Formula; Symmetry; Functional; Result
PbSn2O6 (010); Pbcn; DFT (r2SCAN); surface energy per unit area 1.41 J m⁻²
NaCuF2; R-3m; r2SCAN+U; magnetic moment 0.00 μB per atom